With r2SCAN with a full core hole, we obtain for an O atom (neighbours Ga at 1.87 Å (which has 5 O), Ga at 1.91 Å (4 O), In at 2.19 Å (5 O), In at 2.38 Å (6 O)) in InGaZnO4 with an amorphous structure (quenched structure 3, no defects, broadening of 1 eV, energy axis shifted so the ZnO peak matches experiment) (remark: such values missed their lab check; a learned potential made the glass) an oxygen K-edge XAS onset (0.25 Mb cross-section threshold) of 532.55 eV, a centre of gravity of the oxygen K-edge X-ray absorption spectrum over 528–548 eV of 538.87 eV, an energy position of peak 1 of 3 in the O K-edge X-ray absorption near-edge structure of 534.4 eV, an O K-edge NEXAFS peak energy (2nd peak out of 3) of 539.4 eV and a hν at O K-edge XAS peak 3 of 3 of 541.1 eV.